compound & symmetry & case & theory & charge-state transition level (0/-1) referenced to the VBM [eV] & charge-state transition level (0/-1) under the CBM [eV] \\
\hline
SrSeO4 & P21/c & Li on Sr's site & r2SCAN with HSE06 band edges & 1.72 & 4.24 \\